Computed values

Crystal, Case, Functional, Remark, Result
adlayer of CHC on the Si-terminated (101̄2) surface of NbSi₂, A = 1.53 nm², optB88-vdW//rev-vdW-DF2, not checked against measurements; the surface itself rearranges, "average formation energy per adsorbed species at 6.5 per square nanometre, relative to CH₄ and H₂ in the gas phase 2.83 eV; average formation energy per adsorbed species at 7.8 per square nanometre, relative to CH₄ and H₂ in the gas phase 2.96 eV; average formation energy per adsorbed species at 9.1 per square nanometre, relative to CH₄ and H₂ in the gas phase 3.02 eV"
adlayer of EtCp on Ni-terminated δ-Ni2Si(100) (axes b < a < c), A = 1.05 nm², optB88-vdW//rev-vdW-DF2, not checked against measurements, "average formation energy per adsorbed species at 1.0 per square nanometre, relative to CH₄ and H₂ in the gas phase 5.40 eV; average formation energy per adsorbed species at 1.9 per square nanometre, relative to CH₄ and H₂ in the gas phase 5.51 eV; average formation energy per adsorbed species at 2.9 per square nanometre, relative to CH₄ and H₂ in the gas phase 5.88 eV; average formation energy per adsorbed species at 3.8 per square nanometre, relative to CH₄ and H₂ in the gas phase 6.26 eV; average formation energy per adsorbed species at 4.8 per square nanometre, relative to CH₄ and H₂ in the gas phase 6.65 eV"
atomic Ti adlayer on Si-terminated C49-TiSi₂(021) (a < c < b), A = 1.36 nm², RPBE//rev-vdW-DF2, not checked against measurements; lies above a mixture of thinner and denser layers in rev-vdW-DF2; the program warned about an electronic state, "average formation energy per adsorbate at a coverage of 14.7 nm⁻², relative to bulk Ti -0.06 eV"
an adlayer of HCOO on Mo(110), 1.12 nm² cell, RPBE//rev-vdW-DF2, -, "adsorbate formation energy, averaged over all adsorbates at 0.9/nm², with respect to H₂O(g), CH₄(g) and H₂(g) 0.98 eV; adsorbate formation energy, averaged over all adsorbates at 2.7/nm², with respect to H₂O(g), CH₄(g) and H₂(g) 0.95 eV; adsorbate formation energy, averaged over all adsorbates at 3.6/nm², with respect to H₂O(g), CH₄(g) and H₂(g) 0.94 eV; adsorbate formation energy, averaged over all adsorbates at 7.1/nm², with respect to H₂O(g), CH₄(g) and H₂(g) 0.95 eV; adsorbate formation energy, averaged over all adsorbates at 8.0/nm², with respect to H₂O(g), CH₄(g) and H₂(g) 1.29 eV; adsorbate formation energy, averaged over all adsorbates at 10.7/nm², with respect to H₂O(g), CH₄(g) and H₂(g) 2.14 eV"